DFT results

We ran r2SCAN+D3(BJ) on neutral Vac(Mo) in cubic VMo (Fd-3m) (32 atoms per supercell) and found that its density of states within about 0.4 eV of the Fermi level is 0.944 states/eV per atom.
We ran r2SCAN on Nb(Pd) in trigonal Pd2In3 (P-3m1) (x_Nb = 5.56%) and found that its density of states within about 0.4 eV of the Fermi level is 0.329 states/eV per atom.
When Ta(Zr) in trigonal Zr2In9 (P-3m1) (sublattice concentration 1/6) is calculated with r2SCAN, the density of states within about 0.4 eV of the Fermi level is 0.406 states/eV per atom.
When neutral V(Cu) (site 4 of 5) in monoclinic AuCu7Sn8 (P2/m) (32 atoms per supercell) is calculated with AM05, the density of states within about 0.4 eV of the Fermi level is 0.349 states/eV per atom.
We ran HSE06 on neutral V(In) in a sheet of InSb2Se (36 atoms per supercell) and found that its density of states within about 0.4 eV of the Fermi level is 0.309 states/eV per atom.
We ran LDA on P(N) (site 3 of 3) in monoclinic Ga2NAs (Pm) (sublattice concentration 1/6) and found that its density of states within about 0.4 eV of the Fermi level is 0.098 states/eV per atom.
When orthorhombic Co2N (Pbcn) is calculated with PBEsol, the density of states within about 0.4 eV of the Fermi level is 0.992 states/eV per atom.
We ran r2SCAN on Sn(Si) in hexagonal Ti4SiN3 (P6_3/mmc) (x_Sn = 25%) and found that its density of states within about 0.4 eV of the Fermi level is 0.466 states/eV per atom.
We ran HSE03 on neutral V(Ag) in cubic AgS2 (Pa-3) (24 atoms per supercell) and found that its density of states within about 0.4 eV of the Fermi level is 0.376 states/eV per atom.
When N substituting for S (site 2 of 4) in TaNbW2S8 (P-6m2) (1 in 24) is calculated with GFN1-xTB (tight binding), the density of states within about 0.4 eV of the Fermi level is 0.564 states/eV per atom.
We ran TM on monoclinic VCr5W2 (C2) and found that its density of states within about 0.4 eV of the Fermi level is 0.611 states/eV per atom.
We ran LDA on neutral V(Mg) (13-fold site) in tetragonal Mg2ZrRh (P4mm) (32 atoms per supercell) and found that its density of states within about 0.4 eV of the Fermi level is 0.735 states/eV per atom.
When tetragonal Sc3RhAu2 (P4/mmm) is calculated with HSE06, the density of states within about 0.4 eV of the Fermi level is 0.456 states/eV per atom.
When Mn substituting for Cr in VCr2AlB4 (Pmmm) (1 in 8) is calculated with MS-B86bl, the density of states within about 0.4 eV of the Fermi level is 0.370 states/eV per atom.
When Bi(Ge) (site 1 of 3) in orthorhombic La2Ni3RhGe4 (C222) (sublattice concentration 1/12) is calculated with GAM, the density of states within about 0.4 eV of the Fermi level is 0.708 states/eV per atom.
We ran N12 on Zr(Hf) in trigonal HfNb5C3N3 (P3m1) (sublattice concentration 1/4) and found that its density of states within about 0.4 eV of the Fermi level is 0.344 states/eV per atom.
We ran WC on neutral S(i) in monoclinic La6As2SeS3 (C2/m) (36 atoms per supercell) and found that its density of states within about 0.4 eV of the Fermi level is 0.406 states/eV per atom.
We ran PBEsol on Zn(Co) (site 1 of 7) in trigonal FeCo7Pd4 (P3m1) (x_Zn = 14.3%) and found that its density of states within about 0.4 eV of the Fermi level is 1.063 states/eV per atom, its spin polarisation near the Fermi level is -53.86 %, its net spin moment of the cell is 13.57 μB and its largest spin moment on one atom is 2.514 μB.
We ran HSE06 on a neutral Ti vacancy in TiCu2Al (P2/m) (36-atom cell) and found that its density of states within about 0.4 eV of the Fermi level is 0.514 states/eV per atom.
When neutral V(Ti) (next to 2 C and 4 N) in tetragonal HfTi3C2N2 (P4/mmm) (32 atoms per supercell) is calculated with r2SCAN, the density of states within about 0.4 eV of the Fermi level is 0.237 states/eV per atom.
We ran r2SCAN+D3(BJ)-ATM on a neutral Ga-on-Sc antisite in MgScGa (P63/mmc) (36-atom cell) and found that its density of states within about 0.4 eV of the Fermi level is 0.356 states/eV per atom.
We ran optB88-vdW on Ca2Pt4ZnSi3 (P-4m2) and found that its density of states within about 0.4 eV of the Fermi level is 0.512 states/eV per atom.
When B(P) (site 1 of 3) in hexagonal Zr2Co12P7 (P-6) (sublattice concentration 1/14) is calculated with HSE06 (remark: doubtful: the cell isn't fully relaxed), the density of states within about 0.4 eV of the Fermi level is 0.161 states/eV per atom, the spin polarisation near the Fermi level is 42.89 %, the net spin moment of the cell is 24.09 μB and the largest spin moment on one atom is 1.760 μB.
When Si(Al) (next to 2 Al, 4 B and 8 Fe) in tetragonal Fe4Al3B2 (P4/mmm) (sublattice concentration 1/12) is calculated with r2SCAN, the density of states within about 0.4 eV of the Fermi level is 0.341 states/eV per atom.
We ran AM05 on orthorhombic W2CoPt4Cu (Pmmm) and found that its density of states within about 0.4 eV of the Fermi level is 1.225 states/eV per atom and its largest spin moment on one atom is 1.288 μB.
When Ge(As) in tetragonal La2Ir4AsP3 (P-4m2) (sublattice concentration 1/4) is calculated with PBEsol, the density of states within about 0.4 eV of the Fermi level is 0.463 states/eV per atom.
We ran vdW-DF3-opt2 on neutral Si(Ge) (4-fold site) in monoclinic GeSiC3 (Cm) (30 atoms per supercell) and found that its density of states within about 0.4 eV of the Fermi level is 0.123 states/eV per atom.
When a neutral Ru vacancy in NbRu2Fe (P4/mmm) (32-atom cell) is calculated with r2SCAN, the density of states within about 0.4 eV of the Fermi level is 0.536 states/eV per atom, the spin polarisation near the Fermi level is -21.18 %, the net spin moment of the cell is 35.07 μB and the largest spin moment on one atom is 3.454 μB.
We ran HSE06 on Ag substituting for Mg in Mg2Al3B10 (P6/mmm) (12.5% Ag) (remark: doubtful: differences from other cells or methods may come from unequal k-meshes, smearings or other settings) and found that its density of states within about 0.4 eV of the Fermi level is 0.088 states/eV per atom.
When Hf substituting for Zr (next to 1 N) in Zr2Nb2CN (P4mm) (25% Hf) is calculated with r2SCAN+SOC, the density of states within about 0.4 eV of the Fermi level is 0.603 states/eV per atom.
When W2N (P63/mmc) is calculated with PBEsol, the density of states within about 0.4 eV of the Fermi level is 0.549 states/eV per atom.
When orthorhombic HfZrCuSi4 (Cmcm) is calculated with HSE06, the density of states within about 0.4 eV of the Fermi level is 0.209 states/eV per atom.